Simulation summary

DFT-PBEsol predicts that monoclinic Mn₄P₃ [No. 12] (remark: without LO-TO splitting) has a top optical phonon of 506 cm⁻¹.
DFT-PBEsol gives tetragonal GaIn₂PSb₂ [No. 119] (remark: without LO-TO splitting) a top optical phonon of 284 cm⁻¹.